boron at the coherent heterophase boundary joining the (111) plane of rhodium to the (0001) plane of ruthenium, most stable solute site, one solute atom every 0.75 nm², 1:1 match of surface cells, rotated 0°, Ru strained -0.6% and -0.6% in-plane
functional: r²SCAN
remark: an idealized interface, with no sites tried inside the Ru
distance from the B solute to the nearest Rh atom: 2.02 Å
Bader charge of the boron solute: 0.28 e
site volume of the B solute from Voronoi tessellation: 8.4 Å^3

B at the fcc Rh Σ5 (310)[001] symmetric tilt GB, solute at its minimum-energy site, area per solute 0.91 nm²
functional: r²SCAN
distance from the B solute to the nearest Rh atom: 2.06 Å
Bader charge of the boron solute: 0.22 e
site volume of the B solute from Voronoi tessellation: 9.9 Å^3